Simulation summary

ordered CdTe0.25Se0.75 in No. 215; GGA-PBE; CdTe–CdSe mixing energy (F-43m endmembers as reference): 10.49 meV atom⁻¹
Cd2TeSe in P-4m2; WC (remark: doubtful: it includes the strain energy of another functional's geometry); CdTe–CdSe mixing energy (F-43m endmembers as reference): 13.79 meV atom⁻¹